Simulation summary

When CrSiTm4 (space group P4/mcc, #124) is calculated with DFT-PBE, the formation energy is -0.12 eV per atom.